First-principles data

Within HSE06 on r²SCAN geometries, a Ga atom (bonded to 5 O; to 6 O without the defect; 2.19 Å from the defect) at an O vacancy (charge +2; the missing O was bonded to 1 In, 2 Ga and 1 Zn; nearest metals Ga at 2.2 Å, Ga at 2.2 Å, In at 2.3 Å, Zn at 2.7 Å and In at 3.3 Å) in amorphous InGaZnO4 (remark: such values missed their lab check; a learned potential made the glass) is found to have a C_Q (e²qQ/h) of ⁷¹Ga of 17.7 MHz.